At the r2SCAN meta-GGA level, an O atom (bonded to 3 In and 1 Ga at 1.90 to 2.28 Å) in amorphous InGaO_x (In/Ga = 1/2) (melt-quench model no. 7, without defects) (remark: such values missed their lab check; a learned potential made the glass) shows a quadrupole coupling C_Q of ¹⁷O of 2.08 MHz and a field-gradient asymmetry η of 0.67.

According to r2SCAN meta-GGA, an O atom (bonded to 4 Ga at 1.92 to 2.29 Å) in amorphous Ga2O3 (defect-free, quenched sample 7) (remark: such values missed their lab check; a learned potential made the glass) has a quadrupole coupling C_Q of ¹⁷O of 3.99 MHz and a field-gradient asymmetry η of 0.49.

According to r2SCAN meta-GGA, an O atom (bonded to 4 In; 3.18 Å from the defect) at an O vacancy holding two H (charge +2; as one H on metal and a hydroxyl; the missing O was bonded to 3 In; nearest metals In at 2.1 Å, In at 2.1 Å, In at 2.2 Å, In at 3.0 Å and In at 3.5 Å) in amorphous oxide with a metal composition of In:Ga:Zn = 4:1:1 (remark: such values missed their lab check; a learned potential made the glass; the structure isn't a minimum in HSE06) has a quadrupole coupling C_Q of ¹⁷O of 1.61 MHz and a field-gradient asymmetry η of 0.62.

At the r2SCAN meta-GGA level, an O atom (bonded to 1 In and 2 Ga; 2.56 Å from the defect) at interstitial H (charge -1; as H on metal; nearest metals Ga at 1.7 Å, In at 1.8 Å, Ga at 2.3 Å, In at 2.8 Å and Ga at 3.6 Å) in amorphous In-Ga oxide (In:Ga = 1:5) (remark: such values missed their lab check; a learned potential made the glass; usually not the lowest form at this charge) shows a quadrupole coupling C_Q of ¹⁷O of 5.92 MHz and a field-gradient asymmetry η of 0.51.

At the HSE06 on r2SCAN geometries level, an O atom (bonded to 1 In, 2 Ga and 1 Zn; 3.39 Å from the defect) at an O vacancy holding one H (charge +1; as H on metal; the missing O was bonded to 1 In, 1 Ga and 1 Zn; nearest metals In at 1.7 Å, Zn at 2.1 Å, Ga at 2.4 Å, In at 3.2 Å and In at 3.4 Å) in amorphous oxide with a metal composition of In:Ga:Zn = 2:3:1 (remark: such values missed their lab check; a learned potential made the glass; includes a lasting rearrangement of the glass) shows a quadrupole coupling C_Q of ¹⁷O of 3.29 MHz.

According to HSE06 on r2SCAN geometries, an O atom (bonded to 1 Ga and 3 Zn; 3.90 Å from the defect) at interstitial H (charge -1; as H on metal; nearest metals Ga at 1.6 Å, Zn at 2.2 Å, Ga at 2.5 Å, Zn at 2.9 Å and Zn at 3.0 Å) in amorphous Ga-Zn oxide (Ga:Zn = 1:1) (remark: such values missed their lab check; a learned potential made the glass; usually not the lowest form at this charge) has a quadrupole coupling C_Q of ¹⁷O of 2.76 MHz.

According to HSE06 on r2SCAN geometries, an O atom (bonded to 3 Ga; 2.78 Å from the defect) at interstitial H (charge +1; as a hydroxyl; nearest metals Ga at 2.4 Å, Zn at 2.5 Å, Ga at 2.6 Å, Ga at 3.0 Å and Ga at 3.1 Å) in amorphous Ga-Zn oxide (Ga:Zn = 2:1) (remark: such values missed their lab check; a learned potential made the glass) has a quadrupole coupling C_Q of ¹⁷O of 6.44 MHz.

According to r2SCAN meta-GGA, an O atom (bonded to 1 Ga and 3 Zn; 2.84 Å from the defect) at an O vacancy (charge 0; the missing O was bonded to 1 Ga and 2 Zn; nearest metals Ga at 1.5 Å, Zn at 1.5 Å, Zn at 1.8 Å, Ga at 3.1 Å and Zn at 3.2 Å) in amorphous GaZnO_x (Ga/Zn = 1/5) (remark: such values missed their lab check; a learned potential made the glass) has a quadrupole coupling C_Q of ¹⁷O of -3.33 MHz and a field-gradient asymmetry η of 0.12.

At the HSE06 on r2SCAN geometries level, an O atom (bonded to 2 In and 1 Ga; 3.24 Å from the defect) at an O vacancy (charge +2; the missing O was bonded to 4 In; nearest metals In at 2.2 Å, In at 2.4 Å, In at 2.5 Å, In at 2.8 Å and Zn at 3.3 Å) in amorphous oxide with a metal composition of In:Ga:Zn = 3:1:1 (remark: such values missed their lab check; a learned potential made the glass; includes a lasting rearrangement of the glass) shows a quadrupole coupling C_Q of ¹⁷O of 3.85 MHz.

According to r2SCAN meta-GGA, an O atom (bonded to 3 In and 1 Zn; 2.75 Å from the defect) at an O vacancy holding one H (charge +1; as H on metal; the missing O was bonded to 1 In and 3 Zn; nearest metals Zn at 1.8 Å, Zn at 2.0 Å, In at 2.4 Å, Zn at 2.5 Å and Zn at 3.0 Å) in amorphous InZnO_x (In/Zn = 1/3) (remark: such values missed their lab check; a learned potential made the glass) has a quadrupole coupling C_Q of ¹⁷O of -2.59 MHz and a field-gradient asymmetry η of 0.84.

At the r2SCAN meta-GGA level, an O atom (bonded to 1 In, 1 Ga and 1 Zn; 3.48 Å from the defect) at an O vacancy with one H 4.0 Å away (charge -1; as H on metal; the missing O was bonded to 2 In and 1 Ga; the metals nearest to the vacant site are Zn at 1.7 Å, In at 2.0 Å, In at 2.5 Å, Zn at 3.0 Å and Ga at 3.5 Å) in amorphous InGaZnO4 cooled from the melt at 270 K/ps (remark: such values missed their lab check; a learned potential made the glass; it may ionize in a larger cell; metals trap two of the electrons, and in HSE06 such forms are almost never as stable as charge +1; the sign means little, as η is near 1) shows a quadrupole coupling C_Q of ¹⁷O of 3.80 MHz and a field-gradient asymmetry η of 0.92.

At the r2SCAN meta-GGA level, an O atom (bonded to 1 In and 2 Ga at 1.85 to 2.16 Å) in amorphous In-Ga oxide (In:Ga = 1:1) (defect-free, quenched sample 8) (remark: such values missed their lab check; a learned potential made the glass; the sign means little, as η is near 1) shows a quadrupole coupling C_Q of ¹⁷O of 4.60 MHz and a field-gradient asymmetry η of 1.

According to HSE06 on r2SCAN geometries, an O atom (bonded to 2 Ga and 1 Zn; 2.87 Å from the defect) at an O vacancy holding one H (charge -1; as H on metal; the missing O was bonded to 1 Ga and 2 Zn; nearest metals Zn at 1.5 Å, Ga at 1.6 Å, Zn at 1.9 Å, Ga at 3.2 Å and Zn at 3.2 Å) in amorphous Ga-Zn oxide (Ga:Zn = 1:2) (remark: such values missed their lab check; a learned potential made the glass; metals trap two of the electrons, and in HSE06 such forms are almost never as stable as charge +1) has a quadrupole coupling C_Q of ¹⁷O of 4.07 MHz.

According to LAK on r2SCAN geometries, an O atom (bonded to 2 In and 1 Zn; 2.65 Å from the defect) at an O vacancy holding two H (charge +2; as one H on metal and a hydroxyl; the missing O was bonded to 3 In; nearest metals In at 2.0 Å, In at 2.3 Å, In at 2.7 Å, Zn at 2.8 Å and In at 3.5 Å) in amorphous InZnO_x (In/Zn = 5/1) (remark: such values missed their lab check; a learned potential made the glass) has a quadrupole coupling C_Q of ¹⁷O of 4.99 MHz.

According to HSE06 on r2SCAN geometries, an O atom (bonded to 3 In and 1 Ga; 2.56 Å from the defect) at an O vacancy holding one H (charge -1; as H on metal; the missing O was bonded to 1 In and 2 Ga; nearest metals Ga at 1.7 Å, Ga at 1.9 Å, In at 1.9 Å, In at 3.2 Å and In at 3.3 Å) in amorphous InGaO_x (In/Ga = 2/1) (remark: such values missed their lab check; a learned potential made the glass; it may ionize in a larger cell; metals trap two of the electrons, and in HSE06 such forms are almost never as stable as charge +1) has a quadrupole coupling C_Q of ¹⁷O of 1.92 MHz.

According to r2SCAN meta-GGA, an O atom (bonded to 1 In, 2 Ga and 1 Zn; 3.65 Å from the defect) at interstitial H (charge +1; as a hydroxyl; nearest metals Ga at 2.5 Å, Ga at 2.5 Å, Zn at 2.9 Å, In at 3.0 Å and In at 3.9 Å) in amorphous oxide with a metal composition of In:Ga:Zn = 1:2:1 (remark: such values missed their lab check; a learned potential made the glass) has a quadrupole coupling C_Q of ¹⁷O of -3.00 MHz and a field-gradient asymmetry η of 0.40.